Within SCAN, BGaP2(11-20) surface (P3m1) (7.0 Å film) (remark: doubtful: it includes the strain energy of another functional's geometry) is found to have a surface energy per unit area of 0.56 J/m².